zinc-blende BeSe (F-43m) (+1% biaxial strain in the (001) plane, other dimensions held) was studied in DSH+SOC, where its computed Eg (direct) equals 5.635 eV. Experimentally, unstrained BeSe (zincblende, F-43m) has a smallest direct gap of 5.5 eV (direct gap at zone centre).
Within SOGGA, Rb2CaMgAs2 (P-4m2) (remark: doubtful) is found to have a directionally averaged hole effective mass (harmonic mean) of 1.697 m_e.